| crystal | case | theory | remark | result |
|---|---|---|---|---|
| Ru at the Σ11 (113) symmetric tilt boundary about [1-10] in fcc Ir | substituting for Ir, 8.16 solute atoms per nm² | PBEsol+SOC + Landauer transport | the same calculation in r2SCAN missed its lab check on pure metals' clean boundaries; the solute hardly binds there; the solute's site lies off the boundary plane; may not be converged | excess specific resistance relative to the clean boundary 0.055 fΩ m²; specific resistance 0.383 fΩ m²; mean electron reflection probability 42.6 %; specific Landauer conductance (per unit area) 1.113 ×10¹⁵ S/m² |
| amorphous InGaZnO$_{4}$ (a-InGaZnO$_{4}$) | Ga atom (bonded to 4 O; 3.99 Å from the defect) at interstitial H (charge -1; as a hydroxyl; nearest metals Zn at 2.4 Å, Ga at 2.5 Å, Ga at 2.5 Å, In at 2.7 Å and Zn at 3.2 Å) | r2SCAN | such values missed their lab check; a learned potential made the glass; metals trap two of the electrons, and in HSE06 such forms are almost never as stable as charge +1; includes a lasting rearrangement of the glass | NQCC C_Q for Ga-71 13.3 MHz; η (EFG) 0.77 |